First-principles data

clean Ru(0001) vs. amorphous HfO2 with 6.7 OH/nm², initial uptake of tetrakis(tert-butoxo)hafnium after the inhibitor trimethoxy(propyl)silane (100 Pa; a layer with a one-molecule gap in each cell wherever it stays), precursor at 10 Pa by transition-state theory on r2SCAN+rVV10 (no better than guessing on published processes) (remark: this method missed its lab check on sticking probabilities; first steps on ideal surfaces, not a film's selectivity; one patch of a glass that a learned potential made; this approach missed its lab check on selectivity; uptake on Ru(0001) may be too high) => log10 of the uptake rate on Ru(0001) over that on HfO2 (150 °C) 11.7